Simulation summary

formula  space group  case  experiment  theory  result
Cu2ZrSi2  Fmmm, #69  -  -  r²SCAN  volume 14 Å³/atom
RhMnBaP2  I-4m2, #119  neutral V_{Ba}, supercell size: 25 atoms  -  GGA-PBEsol  density of states within about 0.4 eV of the Fermi level 0.656 states/eV per atom
In5Pt  Fmmm, #69  Sn_{In} (site 2 of 3), sublattice concentration 1/20  -  HISS  density of states within about 0.4 eV of the Fermi level 0.209 states/eV per atom
SnCrAgSe4  Imma, #74  -  SnCrAgSe4 (spinel, Fd-3m): density = 5.978 g/cm³ (X-ray density)  r²SCAN  density 5.908 g/cm³; mean distance to the nearest neighbour 2.590 Å; lattice constant a 7.692 Å; lattice constant b 7.921 Å; lattice constant c 10.97 Å; mean distance from Ag to its 4 nearest neighbours 2.600 Å